Calculated properties

Calculations on hexagonal Al2CuAg (space group P6_3mc, hexagonal) with GGA-PBEsol yield a density of states within about 0.2 eV of the Fermi level of 0.238 states/eV per atom.
Calculations on trigonal VSTe (space group P3m1, trigonal) with TASK yield a density of states within about 0.2 eV of the Fermi level of 0.760 states/eV per atom, a spin polarisation near the Fermi level of 78.75 % and a largest spin moment on one atom of 1.886 μB.
With HSE, we obtain for tetragonal Ru2Ta (space group I4/mmm, tetragonal) a density of states within about 0.2 eV of the Fermi level of 0.482 states/eV per atom and a mean Fermi velocity of 5.669 10⁵ m/s.
Calculations on cubic Ag4PdCa (space group F-43m, cubic) (-0.5% isotropic strain within the (111) plane) with LDA yield a density of states within about 0.2 eV of the Fermi level of 0.268 states/eV per atom.
Calculations on Sc4InAl (space group P-6m2) (+3% shear strain between [0001] and [1-100]) with r2SCAN+SOC yield a density of states within about 0.2 eV of the Fermi level of 1.258 states/eV per atom, an energy relative to the unstrained cell of 3.098 meV/atom and a shear stress of 1.499 GPa.
With LAK, we obtain for tetragonal ordered ScTa0.5Nb0.5Ge (space group P-4m2, tetragonal) a density of states within about 0.2 eV of the Fermi level of 0.888 states/eV per atom.
Calculations on trigonal VTaCSi (space group P-3m1, trigonal) with rMS-RPBEl yield a density of states within about 0.2 eV of the Fermi level of 0.427 states/eV per atom.
With optB88-vdW, we obtain for PdTe (space group R3m) a density of states within about 0.2 eV of the Fermi level of 0.464 states/eV per atom.
Calculations on tetragonal NiRh2Sb (space group I4/mmm, tetragonal) with LDA yield a density of states within about 0.2 eV of the Fermi level of 1.263 states/eV per atom, a mean Fermi velocity of 2.447 10⁵ m/s and a largest spin moment on one atom of 0.000 μB.
Calculations on CSi5 (space group P3m1) with HSE yield a density of states within about 0.2 eV of the Fermi level of 0.013 states/eV per atom.
With MS-B86bl, we obtain for Ta2Pd (space group P4/nmm) (at 2 GPa) a density of states within about 0.2 eV of the Fermi level of 0.790 states/eV per atom.
Calculations on Rh3Al2In (space group P4/mmm) with HSE12s yield a density of states within about 0.2 eV of the Fermi level of 0.241 states/eV per atom.